atomic Cl on the Al-terminated γ-TiAl(110) surface, indices of the four-atom cell, 1.5 Cl atoms/nm², most stable site by rev-vdW-DF2 => Cl height above the topmost atoms of the clean surface 1.98 Å, closest chlorine–aluminum contact distance 2.40 Å, net Bader charge of Cl -0.87 e